Computed values

| crystal | space group | system | functional | result |
|---|---|---|---|---|
| LuCl3 | Pmmn | - | DSH | calculated minimum direct energy gap 7.123 eV; optical transition energy (median) 12.59 eV |
| PtCo4Ni3 | Pmm2 | (010) plane strained biaxially by -2% | PET-OMat-S (machine-learned potential) | strain energy per atom 7.275 meV/atom; average of the two in-plane principal stresses (tension taken as positive) -5.224 GPa |
| FeCo4Zn2Sn | P4/mmm | - | hybrid DFT (HSE06) | mean density of states in a window of roughly ±0.2 eV centred on EF 0.384 states/eV per atom; spin polarisation of the electronic states near the Fermi level -41.31 %; largest atomic spin magnetic moment 3.220 μ_B |
| Rh5AgP | P4/mmm | - | DFT-PBEsol | V/N 14.3 Å³ per atom |